At the r²SCAN level, a neutral Cd vacancy in Sr3Cu2Cd2As4 (P-3m1) (Cd-rich) shows a defect formation energy (no ionic relaxation) of 1.30 eV and a ΔM$_{net}$ of 0.0 Bohr magnetons.
According to r²SCAN, the point defect V$_{\mathrm{Si}}^{×}$ in cobalt aluminum silicide (Co$_{3}$Al$_{3}$Si$_{4}$) (Im$\bar{3}$m, cubic) (under silicon-rich conditions) has a defect formation energy (no ionic relaxation) of 2.47 eV and a ΔM$_{net}$ of 0.0 Bohr magnetons.
According to r²SCAN, the point defect V$_{\mathrm{N}}^{×}$ in hafnium zirconium nitride (Hf$_{12}$ZrN$_{7}$) (R$\bar{3}$, rhombohedral) (at (0.05, 0.87, 0.83), Wyckoff 18f, μ_N at the N-rich limit) has a defect formation energy (no ionic relaxation) of 3.88 eV and a ΔM$_{net}$ of 0.0 Bohr magnetons.
At the r²SCAN level, a neutral Bi vacancy in NbBiBaO₆ (#163) (Bi-rich) shows a defect formation energy (no ionic relaxation) of 10.43 eV and a ΔM$_{net}$ of 1 Bohr magnetons.
According to r²SCAN, a neutral Ag vacancy in Mg2Co2AgZn5 (P4/mbm) (Ag-rich) has a defect formation energy (no ionic relaxation) of 1.09 eV and a ΔM$_{net}$ of 0.0 Bohr magnetons.
According to r²SCAN, the point defect V$_{\mathrm{As}}^{×}$ in In$_{2}$AsSe (R$\bar{3}$m, rhombohedral) (under arsenic-rich conditions) has a defect formation energy (no ionic relaxation) of 1.98 eV.
According to r²SCAN, the point defect V$_{\mathrm{Au}}^{×}$ in calcium gold germanide (Ca$_{6}$Au$_{5}$Ge) (Cmmm, orthorhombic) (Au-rich growth, Wyckoff site 2b at x = 0.5, y = 0, z = 0) has a defect formation energy (no ionic relaxation) of 1.30 eV.
At the r²SCAN level, the point defect V$_{\mathrm{Cu}}^{×}$ in Nb-Pd-Cu compound NbPd$_{9}$Cu$_{2}$ (P4/mmm, tetragonal) (under copper-rich conditions) shows a defect formation energy (no ionic relaxation) of 1.34 eV and a ΔM$_{net}$ of 0.0 Bohr magnetons.
According to r²SCAN, the point defect V$_{\mathrm{Mn}}^{×}$ in manganese nickel phosphide (Mn$_{6}$Ni$_{16}$P$_{7}$) (Fm$\bar{3}$m, cubic) (under manganese-rich conditions) (remark: ends as Ni on Mn's site beside a vacancy of Ni) has a defect formation energy (no ionic relaxation) of 1.63 eV and a ΔM$_{net}$ of 4.1 Bohr magnetons.
According to r2SCAN+rVV10, the point defect V$_{\mathrm{Sb}}^{×}$ in ZnSiSb$_{2}$ (I$\bar{4}$2d, tetragonal) (under antimony-rich conditions) (remark: ends as Zn on Sb's site beside a vacancy of Zn) has a defect formation energy (no ionic relaxation) of 3.34 eV.
According to r²SCAN, the point defect V$_{\mathrm{Ca}}^{×}$ in calcium magnesium nitride (CaMg$_{2}$N$_{2}$) (P$\bar{3}$m1, trigonal) (under calcium-rich conditions) has a defect formation energy (no ionic relaxation) of 7.24 eV and a ΔM$_{net}$ of 0.0 Bohr magnetons.
According to r2SCAN+rVV10, the point defect V$_{\mathrm{Ta}}^{×}$ in TaPNCl$_{7}$ (P2$_{1}$/c, monoclinic) (under tantalum-rich conditions) has a defect formation energy (no ionic relaxation) of 15.12 eV and a ΔM$_{net}$ of 1 Bohr magnetons.
At the r2SCAN+rVV10 level, the point defect V$_{\mathrm{Se}}^{×}$ in TeSe$_{2}$ (C2, monoclinic) (under selenium-rich conditions) shows a defect formation energy (no ionic relaxation) of 1.49 eV and a ΔM$_{net}$ of 0.0 Bohr magnetons.
According to r²SCAN, the point defect V$_{\mathrm{S}}^{×}$ in palladium sulfide (Pd$_{4}$S) (P$\bar{4}$2$_{1}$c, tetragonal) (under sulfur-rich conditions) has a defect formation energy (no ionic relaxation) of 2.85 eV and a ΔM$_{net}$ of 0.0 Bohr magnetons.
According to r²SCAN, the point defect V$_{\mathrm{Al}}^{×}$ in aluminum zirconium nitride (AlZr$_{3}$N$_{2}$) (P6$_{3}$/mmc, hexagonal) (under aluminum-rich conditions) has a defect formation energy (no ionic relaxation) of 3.37 eV and a ΔM$_{net}$ of 0.0 Bohr magnetons.
According to r²SCAN, a neutral F vacancy in Ag2HfF6 (P-62m) (site 3g at 0.66 0 0.5, F-rich) has a defect formation energy (no ionic relaxation) of 5.68 eV and a ΔM$_{net}$ of 0.9 Bohr magnetons.